Computed values

| crystal | symmetry | system | method | remark | result |
|---|---|---|---|---|---|
| RuAl(110) with 1.0 Cl per square nanometre adsorbed on its terrace | - | etch step *AlCl2 + *Cl → AlCl3(g) (the Al is an adatom, and takes Cl from the terrace), surface area of 1.00 nm² per cell | rev-vdW-DF2//r2SCAN+rVV10 | not checked against measurements; its electronic state is in doubt; r2SCAN+rVV10's magnetism here may be an artefact | reaction energy to the separated products 2.40 eV; ΔE$_{r}$ for forming the adsorbed products, before they desorb 0.14 eV; desorption energy (E$_{des}$) of the gas-phase product 2.26 eV |
| the reaction HCl* + O* → OH* + Cl* on Al-terminated γ-TiAl(110) | - | - | r2SCAN+rVV10//rev-vdW-DF2 | the same calculation in rev-vdW-DF2 missed its lab check; the slab's lower magnetic state isn't used | activation energy E$_{a}$ (reference: reactants adsorbed separately) 0.06 eV |
| gas-phase dissociative electron attachment e⁻ + Rh(NMe2)2 → Rh(NMe2) + NMe2⁻ | - | - | B2GP-PLYP-D3(BJ)//ωB97X-D3(BJ) | not checked against measurements | minimum energy thermochemically required for the reaction at 0 K 2.43 eV |
| alpha-cristobalite SiO$_{2}$ (101) surface, single silanol coverage 4.9 /nm² | - | reaction O-H* + AlMe3 → O-AlMe2* + CH4 (first ligand exchange), A = 1.63 nm² per surface cell | ωB97M-V//r2SCAN+rVV10 | not checked against measurements | E$_{ads}$ before reaction (negative = bound) -1.06 eV; energy of reaction between isolated reactants and isolated products -2.43 eV; E(separated products, best site found) − E(separated reactants) -2.68 eV; reaction energy excluding product desorption (separated reactants to adsorbed products) -2.60 eV; E$_{des}$ of the gaseous product 0.17 eV |
| gaseous MoCl4(OEt)⁻ | - | triplet, anion of: tetrachloro(ethoxo)molybdenum | B2GP-PLYP-D3(BJ)//ωB97X-D3(BJ) | the singlet is spin-contaminated, so the true gap is probably about twice this | singlet–triplet splitting ΔE$_{ST}$ (singlet minus triplet, no ZPE) 0.37 eV |
| gas-phase reaction [ZnCl(NEt2)]2 → 2 ZnCl(NEt2) | - | - | a collision-limit estimate on ωB97M-V//PBE0-D3(BJ) | not checked against measurements; unsure, as CCSD(T) disagrees | log10(k∞,max/s⁻¹) at 200 °C 1.3; log10(k∞,max/s⁻¹) at 300 °C 4.5; log10(k∞,max/s⁻¹) at 400 °C 6.8 |
| aluminium nitride (AlN) | P6$_{3}$mc | Si substituting for N at the I2 intrinsic stacking fault on (0001), in the q = -1 charge state | HSE06 on r2SCAN geometries | not checked against measurements | dopant segregation energy at the site closest to the fault plane, taken from the side of the polar fault with the lower dopant energy, negative values meaning segregation is favored -0.057 eV; dopant segregation energy at the most favorable site near the fault, taken from the side of the polar fault with the lower dopant energy, negative values meaning segregation is favored -0.199 eV |
| bare W(110) | - | C atom (in C6H5S; bonded to H and 2 C, and to 2 W of the surface) of reacted PhSH (split into C6H5S (on W) and H (on W)), coverage 0.88 per nm² | r2SCAN ΔSCF on r2SCAN+rVV10 geometries | its lab check passed, but had no case like this; other products may be lower | C 1s core-level binding energy (CLBE, Fermi-level reference, aligned to one measured peak) 284.62 eV |
| the aqueous cleavage of the P-O bond of [PH(O)2-OPH(O)2]²⁻ by water | - | 3 further explicit waters, in pure water, associative path | r2SCAN-D4/SMD//B3LYP-D4 | this method missed its lab check; continuum solvation is poor at so high a charge | Gibbs free energy barrier at 25 °C (largest rise from the reactants or any preceding minimum) 124.2 kJ/mol; log10 of the pseudo-first-order Eyring rate constant per bond in s⁻¹ at 25 °C in pure water -9.0 |
| YF$_{3}$ (010) | - | reaction Y(CH3)* + F* + Al(CH3)3(g) → Y(CH3)2* + AlF(CH3)2(g) at a top Y atom (originally bonded to 8 F), surface area of 1.66 nm² per cell | RPBE//r2SCAN+rVV10 | not checked against measurements | ΔE of ligand uptake 0.98 eV |
| dissociation of ZrO$_{2}$ into ZrO and O in the gas phase | - | - | CCSD(T)//ωB97X-D3(BJ) | not checked against measurements; a ground state's spin is unsure | energy required to break the bond at T = 0 K 6.42 eV |
| single Rh adatom at an A-type step on Rh(111) with 50% Ni in the edge row, at every other site | - | - | r2SCAN+rVV10 | this method missed its lab check on barriers; the slab's magnetism may be an artefact; the added element's arrangement is assumed | hop barrier on the terrace at the top of the step 0.160 eV; activation energy for adatom hopping along the foot of the step 0.806 eV; step-down diffusion barrier via the hopping mechanism, relative to the upper-edge site 0.691 eV; excess energy of the hop-down transition state over the terrace-hop transition state 0.513 eV; step-descent barrier by exchange, from the upper step edge 0.180 eV; ESB for descent by exchange (descent transition state relative to terrace transition state) 0.003 eV |